DFT results

crystal; space group; system; method; energy relative to the unstrained cell [meV/atom]; uniaxial stress, positive in tension [GPa]
Sb4S3Se2Te; P3m1; +1.5% uniaxial strain along [1-100]; r²SCAN+D3(BJ); 1.225; 0.986